First-principles data

transition-state theory on rev-vdW-DF2//r2SCAN+rVV10 gives the reaction Ru(tmm)(CO)3 → Ru(tmm)(CO)2* + CO* (Ru(tmm)(CO)3 = tricarbonyl(trimethylenemethane)ruthenium) at a full inhibitor layer of CF3COOH (bound by CF3COOH → C2O2F3* + ½ H2; 6.1 per nm²), less one molecule per cell, on Cu (111), bare (surface cell area 1.48 nm², p = 10 Pa) (remark: not checked against measurements; a surface atom is drawn up, over an unknown barrier; an unconfirmed saddle; the inhibitors move aside, over an unknown barrier; with estimated vibrations) a log k (base 10, k in s⁻¹) for the surface reaction from the adsorbed state at 250 °C of -8.2. r2SCAN+rVV10 gives TiI4 adsorbed on a full inhibitor layer of aniline (bound by aniline → C6H6N* + ½ H2; 4.5 per nm²) on pristine TiN(100) (slab cell with a surface area of 1.78 nm²) (remark: not checked against measurements) a molecular adsorption energy, E(surface + molecule) − E(surface) − E(molecule) of -0.53 eV. transition-state theory on rev-vdW-DF2//r2SCAN+rVV10 gives the reaction [C2H3O2]* + Mo(MeCp)(CO)2(NO) → [C2H3O2]Mo(MeCp)(CO)(NO)* + CO (Mo(MeCp)(CO)2(NO) = dicarbonyl(methylcyclopentadienyl)(nitrosyl)molybdenum) at a full inhibitor layer of acetic acid (bound by AcOH + OH* → C2H3O2* + H2O; 3.4 per nm²) on amorphous SiO2 with 4.1×10¹⁴ OH/cm² (surface cell area 1.45 nm², p = 10 Pa) (remark: not checked against measurements; from a constrained structure, not a true saddle; one patch of a glass that a learned potential made; the slab has a lower form; with estimated vibrations) an Arrhenius activation energy at 250 °C, relative to the adsorbed state of 1.56 eV, a log k (base 10, k in s⁻¹) for the surface reaction from the adsorbed state at 250 °C of -2.1, a log10 of the back-reaction rate constant in s⁻¹ at 250 °C of 11.8 and a log10 of the reactive sticking probability at 250 °C of -15.1. HSE06-D3(BJ)//r2SCAN+rVV10 predicts that HfCl4 adsorbed on a full inhibitor layer of HCOOH (bound by HCOOH + OH* → CHO2* + H2O; 6.7 per nm²) on amorphous HfO2 with 6.7×10¹⁴ OH/cm² (slab cell with a surface area of 1.19 nm²) (remark: not checked against measurements; one patch of a glass that a learned potential made) has a molecular adsorption energy, E(surface + molecule) − E(surface) − E(molecule) of -1.33 eV. transition-state theory on r2SCAN+rVV10 gives the reaction Si2Cl6 → Si(SiCl3)Cl2* + Cl* at a full inhibitor layer of aniline (bound by aniline → C6H6N* + ½ H2; 2.7 per nm²), less one molecule per cell, on bare W(110) (1.48 nm² cell, gas at 10 Pa) (remark: not checked against measurements; other bonds change too; with estimated vibrations) a log10(r_net / s⁻¹) per site at 250 °C, competing reactions neglected of 4.1, a log10(r_net / s⁻¹) per site at 400 °C, competing reactions neglected of 4.1 and a log10(r_net / s⁻¹) per site at 550 °C, competing reactions neglected of 4.0. transition-state theory on r2SCAN+rVV10 predicts that the reaction Hf(OtBu)4 → Hf(OtBu)3* + OtBu* (Hf(OtBu)4 = tetrakis(tert-butoxo)hafnium) on O-precovered Ru(0001) (θ = 0.25 ML, hcp hollows, 2×2 structure) (surface cell area 1.76 nm², p = 10 Pa) (remark: this method missed its lab check on sticking probabilities; the saddle covers only part of the step; the saddle may be that of another motion) has a log10 of the back-reaction rate constant in s⁻¹ at 250 °C of 1.1.